Simulation summary

r²SCAN+rVV10 gives In2GeSe5 in Pnma a net magnetic moment μ of 0.0 μB per atom.
r²SCAN+U predicts that WSc3O6 in Ia-3 has a net magnetic moment μ of 0.0 μB per atom.
r²SCAN gives a tetragonal Heusler GaMnPt2(114) slab a workfunction of 4.5 eV.
r²SCAN predicts that Pd4Ni3Mg in P4/mmm has a formation energy of -0.2 eV atom⁻¹.
GGA-PBEsol predicts that Rh2Fe2YLaGeSi3 in P4mm has a V/N of 16 A^3/atom.
r²SCAN predicts that CaBe2N2 in I4/mcm has a rigidity modulus of 70 GPa and an E-modulus of 176 GPa.
r²SCAN gives Cu2Mn in P4/nmm a formation energy of 0.0 eV atom⁻¹.
r²SCAN gives RuCa2O5 in P21/c a calculated bandgap of 0.4 eV.
r²SCAN+U+rVV10 predicts that MnHg2F6 in P-1 has a maximum atomic magnetic moment μ_max of 4.14 μB, a volume magnetization μ_0M of 0.00 T and an E(lowest non-FM order) − E(FM) of -12 meV per magnetic atom.
r²SCAN+rVV10 predicts that HfTe3 (hafnium tritelluride) in P21/m (no spin) has a D_calc of 8.00 g/cc, a cohesive energy of the solid of 4.28 eV atom⁻¹ and a Fermi-level density of states of 0.304 per eV per atom.
r²SCAN+U gives the (0001) face of MnSnO3 (manganese metastannate) in R3c a surface energy γ of 1.1 J m⁻².
HSE gives Ta3Fe7O18 in P312 a calculated bandgap of 3.0 eV.